First-principles data

Ag (Fm-3m, no. 225), unsupported (111) film with a thickness of 0.71 nm, made, 3-layer slab
functional: RPBE on rescaled r²SCAN geometries
remark: not checked against measurements
energy per atom relative to the bulk crystal at 0 K: 0.177 eV per atom
excess energy per unit nominal surface area at 0 K: 0.55 J m⁻²

IrAl (Pm-3m, no. 221), unsupported (110) film with a thickness of 4.02 nm, made, 19-layer slab
functional: PBEsol on rescaled r²SCAN geometries
remark: not checked against measurements
energy per atom relative to the bulk crystal at 0 K: 0.084 eV per atom
excess energy per unit nominal surface area at 0 K: 2.02 J m⁻²

CoAl (Pm-3m, no. 221), unsupported (110) film with a thickness of 1 nm, made, 5-layer slab
functional: r²SCAN on rescaled PBEsol geometries
remark: not checked against measurements
energy per atom relative to the bulk crystal at 0 K: 0.346 eV per atom
excess energy per unit nominal surface area at 0 K: 2.46 J m⁻²

PtSi (Pnma, no. 62), unsupported (010) film with a thickness of 0.9 nm, made, 5-layer slab
functional: DFT-r2SCAN
remark: not checked against measurements
energy per atom relative to the bulk crystal at 0 K: 0.326 eV per atom
excess energy per unit nominal surface area at 0 K: 1.56 J m⁻²